Simulation summary

At the r²SCAN+U level, BaCrSbO6 (P312, No. 149) shows a ⟨μ_spin(Cr)⟩ including induced moments of 1 μB.
At the r²SCAN+U level, Ba2Ta3WO12 (R-3m) shows a ⟨μ_spin(W)⟩ including induced moments of 1 μB.